First-principles data

Mo4N3 [Imm2] | DFT-r2SCAN | G-modulus: 185 GPa | Young's modulus E: 473 GPa
La2Ir4ZnGe3 [P-4m2] | DFT-r2SCAN | formation energy per atom: -0.82 eV atom⁻¹
Bi2S3 [Pnma], H at an interstitial site | the study of a defect (r2SCAN+rVV10, against HSE06's band edges) | energy of formation of the defect with the Fermi energy at the gap centre, in the growth limit that favours it: 0.52 eV
Ba3In2O5Te [P4/mmm] | DFT-r2SCAN | volume: 19.8 Å3/atom